| crystal | space group | case | method | remark | result |
|---|---|---|---|---|---|
| atomic F on the Al/Co-terminated CoAl(110) surface | - | the most weakly bound atom of an adsorbed layer of 10.3 F atoms/nm² (7 per cell), with the others left on the surface, most stable site | rev-vdW-DF2 | magnetic, but relaxed without spin; metastable, as a structure with another adatom moved lies lower | F vibrational frequency (lowest of three modes, frozen lattice) 170 cm^-1; frequency ν of the second stiffest of the three localized F modes with the host held fixed 253 cm^-1; largest of the three fluorine vibration frequencies in the rigid-lattice approximation 464 cm^-1 |
| hydroxyl-covered (0001) face of alpha-Al2O3 with 15.3 bridged OH groups/nm² | - | gain peak (mostly the O-H stretch of OH bonded to two Al) in the infrared difference spectrum (after less before, reacting groups only, field normal to the surface, 20 cm-1 line width) of the step O-H* + O-Hf(OH)3* → (O)2Hf(OH)2* + H2O (earlier: HfCl4 binds at O-H and loses Cl as HCl, then H2O replaces the grafted group's Cl with OH, releasing HCl (three times)), 1.4 nm² per periodic cell | r2SCAN+rVV10 | not checked against measurements; the product may have lower forms | integrated absorption intensity A gained per cell, as for one IR line of equal height 8.4 km/mol |
| BAs | F-43m | under a constant hydrostatic pressure of 4 GPa, in shear on (111) along [11-2], other stresses relaxed, stress and strain counted from the hydrostatic state | r2SCAN meta-GGA | - | stiffness of the softest long-wavelength acoustic mode at a shear strain of 35% 11.3 GPa |
| Hf(cyclo[CCHCHCHCH])(N(CH3)2)3 adsorbed on Hf/N-terminated HfN(100) | - | - | rev-vdW-DF2 | this method missed its lab check; an adsorbate's ring lies on the surface, and has nearly left its metal | E_f (vs. Hf(s), CH4(g), NH3(g), H2(g)) 5.85 eV |
| formation of atomic boron and hexafluoroacetylacetonate from BOC(CF3)(CHC(CF3)(O)) on Ir(100) (all species adsorbed) | - | hfac: hexafluoroacetylacetonate | optB88-vdW//rev-vdW-DF2 | not checked against measurements | reaction energy at infinite separation of the adsorbed species -0.01 eV |
| thermal ALD of CuAl on Al/Cu-terminated η2-CuAl(001) (axes b < c < a) from Cu(hfac)(vtms), then Al(CH3)3, then H2 | - | doses: 10 Pa for 2 s then 100 Pa for 10 s then 100 Pa for 10 s, with 5 s purges, hfac: hexafluoroacetylacetonate, vtms: vinyltrimethylsilane, SiC5H12 | a mean-field microkinetic model on RPBE//rev-vdW-DF2 (worse than guessing on published processes) | this model missed its lab check; the precursor already loosens a ligand as it lands; the model has no sink for the precursor's carbon, so any that stays limits growth; saturation is unsure, as dense layers rebuild the surface; no growth of CuAl, with solid C favoured; that may be false, as this functional puts deposition too far uphill; the co-reactant alone keeps depositing its own metal | net growth per cycle (GPC) of Al at 300 °C 0.28 atoms/nm²; net growth per cycle (GPC) of Cu at 300 °C 0.00 atoms/nm² |
| Mo diffusion along the coincidence interface of Ru(0001) with Ti-terminated TiN(111) | - | matched at 16:13 surface cells, rotated by 13.9°, TiN strained by 0.3% and 0.3% | RPBE | the same calculation in r2SCAN missed its lab check; an idealized interface | Em(Mo_Ru–V_Ru) along [2-1-10] 2.38 eV; Em(Mo_Ru–V_Ru) along [01-10] 2.38 eV |
| cubic Al | Fm-3m | zinc replacing aluminum at the 60-degree (1/2)⟨110⟩ dislocation, b = 1/2⟨110⟩, line direction ⟨110⟩, slip plane (111), defect spacing of 8.5 Å along the line | GGA-PBEsol | - | nearest-neighbor distance of Zn at the dislocation core 2.66 angstrom; Löwdin Q(Zn), core site 1.24 e; lowest-energy site to core center distance 2.8 angstrom; percentage excess in Voronoi volume at its preferred site in the pristine core -2.3 % |